{"formula": "Ag₂CdO₄", "sg": "I4₁/a, no. 88", "case": "for T = 600 K", "xc": "r2SCAN", "lattice thermal conductivity within one 100 nm grain (a) [W/(m K)]": 2.6, "lattice thermal conductivity within one 100 nm grain (b) [W/(m K)]": 2.6, "lattice thermal conductivity within one 100 nm grain (c) [W/(m K)]": 2.8}